{"compound": "Sr2GeS8O28", "space_group": "P21/c, monoclinic", "method": "r²SCAN", "static permittivity": 5.2}
{"compound": "InAl2N3", "space_group": "Cc, monoclinic", "method": "r²SCAN", "static permittivity": 9.4}